Computed values

When an atomically thin sheet of Mo₂STe₃ in Pmc2₁ (number of layers: 1) is calculated with optB88-vdW (remark: doubtful), the E_vac − E_VBM is 4.79 eV.

When the FeNi₂ (001) surface in P2/m (12.1 Å thick film) is calculated with GGA-PBEsol, the surface energy γ is 2.50 J m⁻².

When Al₅As₃P₂ in Cm is calculated with GGA-PBE (remark: doubtful: it includes the strain energy of another functional's geometry), the formation energy is -0.56 eV atom⁻¹.

We ran RPBE on the β-N₄Si₃ (0001) surface (7.3 Å thick film) and found that its electron affinity χ is 3.75 eV. Experiment gives N4Si3 (amorphous) an electron affinity of 2 eV.